First-principles data

* NbMo2 in P-3m1, (0001) surface, 8.4 Å film: rVV10 (remark: doubtful: it includes the strain energy of another functional's geometry) surface energy per unit area 3.38 J m⁻²
* defect chalcopyrite CdGa2Se4, neutral vacancy on the selenium sublattice, 35-atom simulation cell, +3% equibiaxial strain parallel to (001): PBEsol avg. 1NN radial relaxation around the defect (+ outward, − inward) -0.132 Å, maximum host-atom displacement Δr_max 0.644 Å
* wurtzite HgTe: PBEsol cell parameter a 4.597 Å, c-axis lattice parameter 7.543 Å, density 7.895 g/cm3, mean distance to the closest neighbouring atom 2.818 Å, minimum interatomic distance 2.818 Å [expt.: HgTe (coloradoite, F-43m): density = 8.07 g/cm³ (natural mineral)]
* trigonal Cu2AlGaO4 in P-3m1, sodium-for-copper substitution, substitution level 1/8: SevenNet-0 (machine-learned potential) substitution energy -0.88 eV
* rocksalt KF, (001) face, 10.8-Å-thick slab: PBE electron affinity (EA) 0.82 eV
* B19 TiPd, (100) face, 11.5-Å-thick slab: PBE average DOS within approximately ±0.2 eV of the Fermi level 1.453 states/eV per atom
* alpha-Li3N, neutral vacancy on the lithium sublattice (6-fold site), 32-atom supercell: PBEsol (remark: doubtful) total magnetic moment per cell 0.943 μB
* hexagonal BaSi2 in P6/mmm, neutral vacancy on the barium sublattice, in the barium-rich limit, using a cell of 36 atoms: PET-OMat-S (machine-learned potential) formation enthalpy 2.64 eV
* cubic CoCuAl in F-43m, (110) face, 3.9-Å-thick slab: r2SCAN (remark: doubtful) E_vac − E_F 4.29 eV
* tetragonal VTiTaC3 in I4mm, (110) face, 6.5-Å-thick slab: PET-OMAD-S (machine-learned potential) surface energy per unit area 1.67 J m⁻²
* monoclinic PdNiGeSi in Pm, neutral vacancy on the nickel sublattice (site 2 of 2), 32-atom supercell: PBEsol avg. 1NN radial relaxation around the defect (+ outward, − inward) -0.052 Å, maximum host-atom displacement Δr_max 0.156 Å
* trigonal TeSe in P3_221, antimony-for-selenium substitution, +1.6% biaxial strain in the (0001) plane, 1/12 doping: PBE+D3(BJ) substitution energy 0.17 eV
* cassiterite (SnO2), fluorine-for-oxygen substitution, 6.25% F-doped, under +3% (001) epitaxial strain: PBE cell parameter a 4.965 Å, c-axis lattice parameter 3.242 Å, average of the 3 shortest interatomic distances from the doping site 2.273 Å, ΔV/V (per-atom volumes) 1.683 %
* tetragonal SrLaAlO4 in I4mm, mercury-for-aluminum substitution, substitution level 1/5: PET-OMat-S+D3(BJ) (machine-learned potential) substitution energy 9.95 eV
* Al2GaAs3 in Imm2, (010) surface, 6.1 Å film: RPBE ionization potential 5.01 eV
* LaY5Nb2O14 in C2/m: MACE-MPA-0 (machine-learned potential) average volume per atom 13.8 Å³ per atom
* monoclinic Cs2HfS3 in P2_1/m: PBE (remark: doubtful: it includes the strain energy of another functional's geometry) E_f -1.45 eV per atom
* TaVO5 in Pmn21: HSE06 computed band gap E_g 3.07 eV
* orthorhombic TiVCo2Si2 in Pmn2_1, (100) face, 5.4-Å-thick slab: LDA average DOS within approximately ±0.2 eV of the Fermi level 1.148 states/eV per atom
* hexagonal YInH6O6 in P-6: PBEsol (remark: doubtful) hole effective mass (harmonic mean over directions) 1.094 m_e
* rhombohedral ZnHgSSe in R3m, (11-20) face, 8.1-Å-thick slab: MACE-MPA-0+D3(BJ) (machine-learned potential) surface energy per unit area 0.44 J m⁻²
* tetragonal NaLiCl2 in P4/mmm, (110) face, 10.7-Å-thick slab: PBEsol electron affinity (EA) 1.40 eV
* bct Sn in I4/mmm, (110) face, 10.0-Å-thick slab: PBE average DOS within approximately ±0.2 eV of the Fermi level 0.517 states/eV per atom
* Ga2AsSb in Pmc21, (010) surface, 21.9 Å film: vdW-DF-cx (remark: doubtful: the gap is so narrow that the bands may be crossed or inverted) computed min. direct gap 0.087 eV [expt.: bulk GaAs0.5Sb0.5 (alloy, F-43m): band gap = 0.81 eV]
* Fe2CoNiB2 in Fmm2, (110) surface, 7.1 Å film: r2SCAN average DOS within approximately ±0.2 eV of the Fermi level 0.547 states/eV per atom, spin polarization P close to the Fermi level -41.94 %, largest local magnetic moment (spin contribution) 2.839 μB
* trigonal Fe3Co2Ni in P-3m1: PBE cell parameter a 4.020 Å, c-axis lattice parameter 4.934 Å
* PdNi2 in P-3m1, (10-10) surface, 11.4 Å film: EAM (force field) surface energy per unit area 1.66 J m⁻²
* CV2, (10-10) film, around 10 angstroms thick, outermost vanadium swapped out for tungsten: PBEsol mean distance to the closest neighbouring atom 2.010 Å, distance between the outermost atomic planes 8.739 Å, nearest-neighbor distance between a substituted site and the rest of the film 2.012 Å
* In in Im-3m, (110) surface, 13.2 Å film: LDA average DOS within approximately ±0.2 eV of the Fermi level 0.573 states/eV per atom
* orthorhombic Ba2ZnPBi in Ima2: PBEsol computed band gap E_g 0.42 eV
* orthorhombic Hf5ZrC2N4 in Cmmm: PBE (remark: doubtful) average DOS within approximately ±0.4 eV of the Fermi level 0.229 states/eV per atom
* tetragonal FeNi2 in I4/mmm, (110) face, 5.3-Å-thick slab: PBE surface energy per unit area 2.28 J m⁻²